B2GP-PLYP-D3(BJ)//ωB97X-D3(BJ) run on gas-phase dissociation In(SiMe3)Cl2 → In(SiMe3)Cl + Cl (remark: not checked against measurements) finished: bond dissociation energy at 0 K = 3.89 eV
r²SCAN-D4//ωB97X-D3(BJ) run on gas-phase SiS₂ fragmenting into SiS and atomic sulfur (remark: not checked against measurements) finished: bond dissociation energy at 0 K = 3.71 eV
B2GP-PLYP-D3(BJ)//ωB97X-D3(BJ) run on gas-phase dissociation Co(CO)(NO)(SMe2) → Co(CO)(NO) + Me2S (remark: not checked against measurements) finished: bond dissociation energy at 0 K = 1.36 eV
r²SCAN-D4//ωB97X-D3(BJ) run on gas-phase InH₃(AsH₃) fragmenting into InH₂(AsH₃) and atomic hydrogen (remark: not checked against measurements) finished: bond dissociation energy at 0 K = 2.97 eV
CCSD(T)//ωB97X-D3(BJ) run on gas-phase ClF₄ fragmenting into ClF₃ and atomic fluorine (remark: not checked against measurements) finished: bond dissociation energy at 0 K = 0.42 eV
CCSD(T)//ωB97X-D3(BJ) run on bond scission in a free GaH₂(NH₃) molecule to form GaH₂ and NH₃ (remark: not checked against measurements) finished: bond dissociation energy at 0 K = 0.70 eV
B2GP-PLYP-D3(BJ)//ωB97X-D3(BJ) run on gas-phase dissociation SnF4(py) → SnF4 + pyridine, py: pyridine (remark: not checked against measurements) finished: bond dissociation energy at 0 K = 1.35 eV
B2GP-PLYP-D3(BJ)//ωB97X-D3(BJ) run on gas-phase dissociation BMeBr → BBr + CH3 (remark: not checked against measurements) finished: bond dissociation energy at 0 K = 2.91 eV
ωB97M-V//ωB97X-D3(BJ) run on gas-phase dissociation SiMe2(NEtMe) → SiMe(NEtMe) + CH3 (remark: not checked against measurements) finished: bond dissociation energy at 0 K = 1.95 eV
B2GP-PLYP-D3(BJ)//ωB97X-D3(BJ) run on gas-phase dissociation AlMe(SH) → AlMe + SH (remark: not checked against measurements) finished: bond dissociation energy at 0 K = 2.58 eV
r²SCAN-D4//ωB97X-D3(BJ) run on gas-phase dissociation SnMe3(NSi2H6) → SnMe2(NSi2H6) + CH3 (remark: not checked against measurements) finished: bond dissociation energy at 0 K = 2.65 eV
ωB97M-V//ωB97X-D3(BJ) run on bond scission in a free Mo(PF₃)₄ molecule to form Mo(PF₃)₃ and PF₃ (remark: not checked against measurements) finished: bond dissociation energy at 0 K = 1.44 eV
B2GP-PLYP-D3(BJ)//ωB97X-D3(BJ) run on gas-phase dissociation Si(OMe)3(OAc) → Si(OMe)2(OAc) + OCH3 (remark: not checked against measurements) finished: bond dissociation energy at 0 K = 5.03 eV
r²SCAN-D4//ωB97X-D3(BJ) run on gas-phase dissociation Zr(tBu)Cl3 → ZrCl3 + tBu (remark: not checked against measurements) finished: bond dissociation energy at 0 K = 2.43 eV
PBE0-D3(BJ)//ωB97X-D3(BJ) run on gas-phase ZrClBr₃ fragmenting into ZrClBr₂ and atomic bromine (remark: not checked against measurements) finished: bond dissociation energy at 0 K = 4.20 eV
r²SCAN-D4//ωB97X-D3(BJ) run on gas-phase dissociation AlMe2(Me-amd) → AlMe(Me-amd) + CH3, Me-amd: N,N'-dimethylacetamidinato (remark: not checked against measurements) finished: bond dissociation energy at 0 K = 3.35 eV
r²SCAN-D4//ωB97X-D3(BJ) run on gas-phase dissociation GaBr3(NHMe2) → GaBr3 + HNMe2 (remark: not checked against measurements) finished: bond dissociation energy at 0 K = 1.53 eV
PBE0-D3(BJ)//ωB97X-D3(BJ) run on gas-phase dissociation RhCp(CO)2 → Rh(CO)2 + Cp (remark: not checked against measurements) finished: bond dissociation energy at 0 K = 3.69 eV
CCSD(T)//ωB97X-D3(BJ) run on the gas-phase dissociation MgEt(NH2) → MgEt + NH2 (remark: not checked against measurements) finished: bond dissociation energy at 0 K = 3.63 eV
ωB97M-V//ωB97X-D3(BJ) run on gas-phase dissociation SiCl3(StBu) → SiCl2(StBu) + Cl (remark: not checked against measurements) finished: bond dissociation energy at 0 K = 4.69 eV
PBE0-D3(BJ)//ωB97X-D3(BJ) run on gas-phase In(O)H fragmenting into InH and atomic oxygen (remark: not checked against measurements) finished: bond dissociation energy at 0 K = 3.24 eV
r²SCAN-D4//ωB97X-D3(BJ) run on gas-phase dissociation AcOnBu → nBu + OAc, parent molecule: butyl acetate (remark: not checked against measurements) finished: bond dissociation energy at 0 K = 3.27 eV
CCSD(T)//ωB97X-D3(BJ) run on gas-phase SOCl₂ fragmenting into SCl₂ and atomic oxygen (remark: not checked against measurements) finished: bond dissociation energy at 0 K = 4.32 eV
ωB97M-V//ωB97X-D3(BJ) run on gas-phase BCl(PH₃) fragmenting into B(PH₃) and atomic chlorine (remark: not checked against measurements; a ground state's spin is unsure; the neutral has a lower form) finished: bond dissociation energy at 0 K = 4.97 eV
CCSD(T)//ωB97X-D3(BJ) run on gas-phase dissociation SiH3(OSiMe3) → SiH2(OSiMe3) + H (remark: not checked against measurements) finished: bond dissociation energy at 0 K = 3.95 eV
r²SCAN-D4//ωB97X-D3(BJ) run on the gas-phase dissociation HNEtMe → CH2NHMe + CH3, parent molecule: ethylmethylamine (remark: not checked against measurements) finished: bond dissociation energy at 0 K = 3.10 eV
PBE0-D3(BJ)//ωB97X-D3(BJ) run on the gas-phase dissociation Hf(CF3)Cl3 → Hf(CF3)Cl2 + Cl (remark: not checked against measurements) finished: bond dissociation energy at 0 K = 5.36 eV
B2GP-PLYP-D3(BJ)//ωB97X-D3(BJ) run on bond scission in a free Ru(C₂H₄)(CO)₂ molecule to form Ru(C₂H₄)(CO) and CO (remark: not checked against measurements; a ground state's spin is unsure) finished: bond dissociation energy at 0 K = 2.02 eV
B2GP-PLYP-D3(BJ)//ωB97X-D3(BJ) run on gas-phase dissociation GaMe(SMe) → Ga(SMe) + CH3 (remark: not checked against measurements) finished: bond dissociation energy at 0 K = 1.16 eV
r²SCAN-D4//ωB97X-D3(BJ) run on the gas-phase dissociation Si(OMe)3(OCH2CF3) → Si(OMe)3 + OCH2CF3 (remark: not checked against measurements) finished: bond dissociation energy at 0 K = 5.07 eV
B2GP-PLYP-D3(BJ)//ωB97X-D3(BJ) run on gas-phase dissociation SiMeCl2 → SiCl2 + CH3 (remark: not checked against measurements) finished: bond dissociation energy at 0 K = 2.03 eV
r²SCAN-D4//ωB97X-D3(BJ) run on gas-phase dissociation tBuNHNH2 → NHtBu + NH2, parent molecule: tert-butylhydrazine (remark: not checked against measurements) finished: bond dissociation energy at 0 K = 2.38 eV